Computed values

Within hybrid DFT (HSE06), BeAlO(PO4) (Pnma) is found to have a volume of 9 Å³/atom.
Within DFT (r2SCAN), tetragonal ordered Sn₀.₅Ge₀.₅As (I4̄2d, tetragonal) is found to have a volume of 26 Å³/atom.
Within r2SCAN+rVV10, NiIn2Te4 (R-3m) is found to have a volume of 31 Å³/atom.
triclinic MnO₆SSr (P1̄, triclinic) was studied in r2SCAN+U, where its volume equals 13 Å³/atom.